DFT results

Rh2ZnB2 (I4/mmm, tetragonal) | r²SCAN | mean atomic volume: 11 Å3/atom
Na3LiPu2Se6 (C2/m, monoclinic) | r²SCAN+rVV10 | mean atomic volume: 25 Å3/atom
RbKZn2Br6 (C2/c, monoclinic) | r²SCAN+rVV10 | mean atomic volume: 35 Å3/atom
C16H34N6O4S2 (P-1, triclinic) | r²SCAN+rVV10 | mean atomic volume: 8 Å3/atom